Calculated properties

HLE17 gives orthorhombic MgCd$_{3}$Te$_{2}$Se$_{2}$ (space group Cmm2, #35) an electron effective mass of 0.16 m_e.
DFT (PBEsol) predicts that $\mathrm{v_{Ta}}^{×}$ in orthorhombic gallium tantalate (space group Pnc2, #30) (24-atom cell) has a net spin moment of the cell of 5 μB and a largest spin moment on one atom of 0.888 μB.
WC predicts that monoclinic InGaS$_{3}$ (space group Cc, #9) has a hole mass (harmonic mean over directions) of 0.599 m_e.
r²SCAN+rVV10 gives $\mathrm{F_{i}}^{×}$ in trigonal CsLaPbF$_{6}$ (space group P3, #143) (27-atom cell) a net spin moment of the cell of 1 μB and a largest spin moment on one atom of 0.223 μB.
DFT-LDA predicts that trigonal Cd$_{2}$SSe (space group P3m1, #156) (remark: doubtful: it includes the strain energy of another functional's geometry) has a formation energy of -0.6 eV/atom.
vdW-DF gives $\mathrm{Ag_{Ca}}$ in orthorhombic calcium orthostannate (space group Pbam, #55) (1 in 8) a net spin moment of the cell of 1 μB and a largest spin moment on one atom of 0.376 μB.
r2SCAN meta-GGA gives a (100) slab of monoclinic Zr$_{5}$NbC$_{5}$ (space group C2/m, #12) (14.7 Å film) a density of states within about 0.2 eV of the Fermi level of 0.373 states/eV per atom.
r2SCAN meta-GGA gives tetragonal Mn$_{2}$Fe$_{4}$Ga$_{2}$C (space group P4/mmm, #123) a lattice constant a of 4.004 Å and a lattice constant c of 6.766 Å.
SevenNet-l3i5+D3(BJ) (machine-learned potential) gives MgGa2GeO6 (space group C2/c) a formation energy of -2.0 eV/atom.
OFR2 predicts that $\mathrm{v_{Si}}^{×}$ in trigonal SrMgPt$_{2}$Si$_{2}$ (space group P$\bar{3}$m1, #164) (54-atom cell) has a density of states within about 0.4 eV of the Fermi level of 0.389 states/eV per atom.
HSE06 hybrid DFT gives a slab model of the (100) surface of La$_{2}$Pd$_{2}$Ge (about 11 Å thick (on the ordered crystal's own axes), with Y for the outermost La) a density of states within about 0.2 eV of the Fermi level of 0.434 states/eV per atom.
HSE06 hybrid DFT gives the (10-10) surface of Ru5Rh (space group R32) (8.1 Å film) a work function of 4.4 eV.
rev-vdW-DF2 gives cubic MnCoPtGa (space group F$\bar{4}$3m, #216) a density of states within about 0.2 eV of the Fermi level of 0.249 states/eV per atom, a mean Fermi velocity of 6.814 10⁵ m/s, a spin polarisation near the Fermi level of 71.44 % and a largest spin moment on one atom of 3.338 μB.
r²SCAN+D3(BJ) predicts that $\mathrm{v_{Ga}}^{×}$ (site 1 of 2) in monoclinic YSc$_{2}$Ga$_{3}$N$_{6}$ (space group C2/m, #12) (36-atom cell, from the pure elements) has a formation energy of 6.2 eV.
DFT (PBEsol) gives $\mathrm{Zn_{Al}}$ in rhombohedral Rh$_{3}$Ga$_{2}$Al$_{2}$ (space group R$\bar{3}$m, #166) (1 in 8) a substitution energy of 1.1 eV.
r2SCAN meta-GGA predicts that orthorhombic CaLaGaSi (space group Amm2, #38) has a density of states within about 0.4 eV of the Fermi level of 0.452 states/eV per atom.
HSE06 hybrid DFT predicts that a (11$\bar{2}$0) slab of rhombohedral LaZnPS (space group R$\bar{3}$m, #166) (10.8 Å film) has a calculated smallest direct gap of 1.960 eV.
HSE06 hybrid DFT gives $\mathrm{v_{Ga}}^{×}$ (site 1 of 4) in monoclinic InGa$_{2}$AsSb$_{2}$ (space group Pm, #6) (24-atom cell, from the pure elements) (remark: doubtful: it includes the strain energy of another functional's geometry) a formation energy of 2.4 eV.
r2SCAN meta-GGA predicts that $\mathrm{Sn_{i}}^{×}$ in orthorhombic Mg$_{3}$ZnSn$_{2}$O$_{8}$ (space group Imm2, #44) (28-atom cell) has a largest shift of a host atom of 1.394 Å.
BEEF-vdW gives SrSiV2O8 (space group P-3) (remark: doubtful: it includes the strain energy of another functional's geometry) a formation energy of -2.6 eV/atom.
r²SCAN+D3(BJ) predicts that a (10$\bar{1}$1) slab of rhombohedral Zr$_{3}$O$_{2}$ (space group R$\bar{3}$c, #167) (13.8 Å film) has a calculated band gap of 0.0 eV.
DFT (PBEsol) gives a (110) slab of monoclinic BaSr$_{3}$Zn$_{2}$ (space group C2/m, #12) (12.8 Å film) a surface energy of 0.5 J/m2.
r2SCAN meta-GGA gives a (010) slab of monoclinic Rb$_{2}$CaBr$_{4}$ (space group C2/m, #12) (10.8 Å film) an ionization potential of 6.1 eV.
MACE-MPA-0 (machine-learned potential) gives a (110) slab of MnCu$_{2}$Al Heusler alloy (6.2 Å film) a surface energy of 1.5 J/m2.
DFT-LDA gives a (010) slab of orthorhombic TiW$_{2}$NbO$_{8}$ (space group Cmm2, #35) (6.9 Å film) a density of states within about 0.2 eV of the Fermi level of 0.492 states/eV per atom.
N12 gives MgHg4STeSe3 (space group Pm) (remark: doubtful: it includes the strain energy of another functional's geometry) an energy of mixing from MgHg4SSe4 and MgHg4STe4 in the R3m structure of 10.76 meV/atom.
HSE06+D3(BJ) gives a 2D form of hexagonal SnAsSe$_{3}$ (space group P6$_{3}$mc, #186) (1 layer) (remark: doubtful: it includes the strain energy of another functional's geometry) a formation energy of -0.1 eV/atom.
DD-r²SCANH predicts that tetragonal BaCu$_{2}$O$_{2}$ (space group I4$_{1}$/amd, #141) has a calculated widest gap near the Fermi level of 2.958 eV and a calculated gap between filled and empty levels of 2.958 eV.
HSE06 hybrid DFT predicts that a (100) slab of tetragonal SrRh$_{2}$Zn$_{2}$ (space group I4/mmm, #139) (10.6 Å film) has a work function of 3.9 eV.
PET-OMat-S (machine-learned potential) predicts that $\mathrm{v_{Co}}^{×}$ (site 2 of 4) in trigonal TiNb$_{3}$Co$_{8}$ (space group P3m1, #156) (36-atom cell, from the pure elements) has a formation energy of 2.0 eV.
r2SCAN meta-GGA predicts that tetragonal hafnium germanate (space group I4$_{1}$/amd, #141) has an electron effective mass of 0.47 m_e.
r²SCAN+SOC gives the (101) surface of SrRhGa (space group P4/nmm) (3.7 Å film) a work function of 3.2 eV.